Within HSE, tetragonal Ag₂BeGeSe₄ in I4̄ is found to have a theoretical energy band gap of 1.7 eV.
monoclinic BiPb₂Be₂Sb₃ in C2 was studied in TM, where its theoretical energy band gap equals 0.0 eV.
Within evGW0@PBEsol, cubic perovskite potassium zinc fluoride (+3% biaxial strain in the (001) plane, other dimensions held) is found to have a theoretical energy band gap of 8.0 eV.
cubic Au₃Al in Pm3̄m was studied in rMS-RPBEl, where its theoretical energy band gap equals 0.0 eV.
monoclinic Zr₄P₂Se₃S in Pm was studied in HSE06+D3(BJ), where its theoretical energy band gap equals 0.0 eV.
rhombohedral Zr₃N₂ in R3̄m (at 4.5 GPa) was studied in GGA-PBEsol, where its theoretical energy band gap equals 0.0 eV.
Within HSE, tetragonal In₂Cu₄La in I4/mmm is found to have a theoretical energy band gap of 0.0 eV.
Within r2SCAN50, monoclinic CdSbBr in P2₁/m is found to have a theoretical energy band gap of 3.2 eV.
cubic aluminum nitride in F4̄3m (at 4 GPa) was studied in PBE0, where its theoretical energy band gap equals 5.3 eV. Measurements on AlN (zinc blende, F-43m) at ambient pressure find a band gap of 5.34 eV (indirect).
P2Se in C2/m was studied in rVV10, where its theoretical energy band gap equals 0.2 eV.
Within HSE, rhombohedral ZnPt₃CaSr in R3m is found to have a theoretical energy band gap of 0.0 eV.
Within LDA, tetragonal InAsS₄ in I4̄ is found to have a theoretical energy band gap of 1.4 eV.
Within HSE, rhombohedral AlIn₃ScN₅ in R3m is found to have a theoretical energy band gap of 1.5 eV.
Within GGA-PBEsol, Mg2Zn3Se4Te in Imm2 (at 2 GPa) is found to have a theoretical energy band gap of 1.3 eV.
trigonal SnAgCsCl₆ in P312 was studied in evGW0@r2SCAN, where its theoretical energy band gap equals 5.0 eV.
Within GGA-PBEsol, orthorhombic cesium orthovanadate in Imm2 (on the lattice of Tl3VO4) is found to have a theoretical energy band gap of 4.1 eV.
Within GGA-PBEsol, CsRbLiInH6 in P3m1 (-1.6% biaxial strain in the (0001) plane) is found to have a theoretical energy band gap of 1.5 eV.
cubic Ga₂Pd in Fm3̄m was studied in LAK, where its theoretical energy band gap equals 0.0 eV.
Within revTPSS, tetragonal Hf₄Sb₃AsBi₄ in I4mm is found to have a theoretical energy band gap of 0.0 eV.
Within r2SCAN+D3(BJ), monoclinic Mo₃S₃Se₂Te in Cm is found to have a theoretical energy band gap of 0.9 eV.
Within rev-vdW-DF2, 1T-platinum disulfide (+0.75% shear strain between [1-100] and [0001]) is found to have a theoretical energy band gap of 0.2 eV. Experiment gives unstrained PtS2 (P-3m1) a band gap of 0.95 eV.
ZrNb4 in R-3m was studied in HSE12, where its theoretical energy band gap equals 0.0 eV.
Within r2SCAN+rVV10, V-phase AlSc₂Si₂ is found to have a theoretical energy band gap of 0.0 eV.
trigonal Ga₂MoTa₃C₂ in P3m1 was studied in r²SCAN, where its theoretical energy band gap equals 0.0 eV.
Within HISS, orthorhombic In₃P₂N in Imm2 is found to have a theoretical energy band gap of 0.6 eV.
Within B3LYP+SOC, tetragonal HgCu₂O₄ in I4₁/amd is found to have a theoretical energy band gap of 2.4 eV.
tetragonal SnTaBa₂O₆ in P4/mmm (-0.75% uniaxial strain along [110]) was studied in GGA-PBEsol, where its theoretical energy band gap equals 0.0 eV.
rhombohedral Pt₃IrCa₂ in R3̄m was studied in HSE, where its theoretical energy band gap equals 0.0 eV.
Within HSE, cubic PdScAs in F4̄3m is found to have a theoretical energy band gap of 0.8 eV.
AgPS in Pnma was studied in SG4, where its theoretical energy band gap equals 0.0 eV.
Within rVV10, trigonal SiBiSe₃ in P3̄1m (on the lattice of SiBiTe3) is found to have a theoretical energy band gap of 0.3 eV.
Within HSE, BeZn5SSe5 in Pm (at 1.5 GPa) is found to have a theoretical energy band gap of 2.8 eV.